DFT results

transition-state theory on optB88-vdW//r²SCAN+rVV10 predicts that Mo(CO)6 adsorbed on a full inhibitor layer of 2,2,6,6-tetramethyl-3,5-heptanedione (enol) (bound by Hthd + NH2* → C11H19O2* + NH3; 1.7 per nm²), less one molecule per cell, on amorphous Si3N4 with 4.3 NH2 and 4.3 NH per nm² (1.16 nm² cell, gas at 10 Pa) (remark: not checked against measurements; one patch of a glass that a learned potential made; the reference layer relaxed to a lower form; the slab has a lower form; with estimated vibrations) has a log10 θ_mol,eq (fractional, non-reactive) at 250 °C of -5.2.
transition-state theory on optB88-vdW//r²SCAN+rVV10 gives tricarbonyl(trimethylenemethane)ruthenium adsorbed on a full inhibitor layer of pivalic acid (bound by tBuCOOH + OH* → C5H9O2* + H2O; 2.8 per nm²), less one molecule per cell, on amorphous SiO₂ with 4.1 OH/nm² (1.45 nm² surface unit cell, gas-phase pressure of 10 Pa) (remark: not checked against measurements; one patch of a glass that a learned potential made; the slab has a lower form; with estimated vibrations) a log10 θ_mol,eq (fractional, non-reactive) at 250 °C of -5.2.